Calculated properties

Compound	Space group	Case	Functional	Remark	Result
Ni3AgN	Pm-3m	-3% biaxial strain in the (001) plane	HSE06	-	mean density of states in a window of roughly ±0.2 eV centred on EF 0.190 states/eV per atom; near-EF spin polarization -16.47 %; maximum spin magnetic moment on a single atom 0.674 μB; energy relative to the unstrained structure 17.09 meV per atom; direction-averaged in-plane stress σip (positive for tension) -5.587 GPa
tetragonal WCu4	#139	-	LDA (VWN)	doubtful	mean density of states in a window of roughly ±0.2 eV centred on EF 0.463 states/eV per atom
ε-TaN	#189	(0001) plane strained biaxially by -0.8%	TM	-	mean density of states in a window of roughly ±0.2 eV centred on EF 0.092 states/eV per atom; energy relative to the unstrained structure 3.346 meV per atom; direction-averaged in-plane stress σip (positive for tension) -5.679 GPa
hexagonal SrMg3Cd2	#191	-	HSE06	-	mean density of states in a window of roughly ±0.2 eV centred on EF 0.418 states/eV per atom
tetragonal NiAuSn	#139	uniaxial strain ε = +0.75% along [100]	SCAN+rVV10	-	mean density of states in a window of roughly ±0.2 eV centred on EF 0.664 states/eV per atom
cubic PtPdCu2	#225	-	PBEsol+SOC	-	mean density of states in a window of roughly ±0.2 eV centred on EF 1.080 states/eV per atom
orthorhombic Ni2CuAl3	#65	-	HSE06	-	mean density of states in a window of roughly ±0.2 eV centred on EF 0.209 states/eV per atom
MgRuIrGa	F-43m	-	r2SCAN+SOC	-	mean density of states in a window of roughly ±0.2 eV centred on EF 0.788 states/eV per atom; ⟨vF⟩ 5.139 10⁵ m/s
cubic La4O	#221	-2.4% equibiaxial strain in (110), other strain components zero	WC	-	mean density of states in a window of roughly ±0.2 eV centred on EF 1.046 states/eV per atom
tetragonal AlY2Sc	#123	-	PBEsol	-	mean density of states in a window of roughly ±0.2 eV centred on EF 1.182 states/eV per atom; ⟨vF⟩ 2.215 10⁵ m/s; Voigt–Reuss–Hill shear modulus 26.89 GPa; polycrystalline Young's modulus (Hill) 69.35 GPa; elastic stiffness constant C11 88.70 GPa; elastic stiffness constant C12 23.79 GPa
cubic Nd3InN	#221	-	LDA+U	-	mean density of states in a window of roughly ±0.2 eV centred on EF 0.435 states/eV per atom; near-EF spin polarization -6.61 %; maximum spin magnetic moment on a single atom 2.930 μB
rhombohedral W4Rh	#166	-	optB86b-vdW	-	mean density of states in a window of roughly ±0.2 eV centred on EF 1.139 states/eV per atom
rocksalt CdO	-	-	LDA	-	mean density of states in a window of roughly ±0.2 eV centred on EF 0.253 states/eV per atom; ⟨vF⟩ 2.312 10⁵ m/s
CaScCu2Ge2	P-3m1	-	LAK	-	mean density of states in a window of roughly ±0.2 eV centred on EF 0.407 states/eV per atom
Ru2IrNi2Al5	P4mm	+3% uniaxial strain along [100]	HSE06	-	mean density of states in a window of roughly ±0.2 eV centred on EF 0.266 states/eV per atom
orthorhombic In2GaBSb2P2	#25	-	PBEsol	-	mean density of states in a window of roughly ±0.2 eV centred on EF 0.151 states/eV per atom
SrCaAuZn	Amm2	-	LDA	-	mean density of states in a window of roughly ±0.2 eV centred on EF 0.645 states/eV per atom; ⟨vF⟩ 4.041 10⁵ m/s
Sc2PbSb	R-3m	-	OFR2	-	mean density of states in a window of roughly ±0.2 eV centred on EF 0.440 states/eV per atom; ⟨vF⟩ 5.184 10⁵ m/s
In5N4P	R3m	at 20 GPa	HSE06	-	mean density of states in a window of roughly ±0.2 eV centred on EF 0.056 states/eV per atom
NiMgZn5	P4/mmm	-	mBEEF	-	mean density of states in a window of roughly ±0.2 eV centred on EF 0.346 states/eV per atom
cubic Ti2MoCu	#225	-	LDA	-	mean density of states in a window of roughly ±0.2 eV centred on EF 0.769 states/eV per atom; ⟨vF⟩ 3.734 10⁵ m/s
BaCu2	P6/mmm	on the lattice of BaAu2	PBEsol	-	mean density of states in a window of roughly ±0.2 eV centred on EF 0.380 states/eV per atom; ⟨vF⟩ 5.534 10⁵ m/s
orthorhombic MnPd2PtO6	#65	+1.5% equibiaxial strain in (001), other strain components zero	TASK	-	mean density of states in a window of roughly ±0.2 eV centred on EF 0.324 states/eV per atom; near-EF spin polarization 0.31 %; maximum spin magnetic moment on a single atom 4.453 μB
AgCu	Pm-3m	-	LDA	-	mean density of states in a window of roughly ±0.2 eV centred on EF 0.276 states/eV per atom; ⟨vF⟩ 12.86 10⁵ m/s; elastic stiffness constant C11 155.6 GPa; elastic stiffness constant C12 157.3 GPa; elastic stiffness constant C44 88.58 GPa